Calculations on Pt3Co2Al5 in C2/m with DFT-PBE yield a ρ_calc of 10.27 g/cm³, a mean distance to the closest neighbouring atom of 2.529 angstrom, an a of 13.76 angstrom, a unit-cell edge length b of 3.988 angstrom, a c-axis length of 5.277 angstrom and a conventional unit cell angle β of 110.6 °.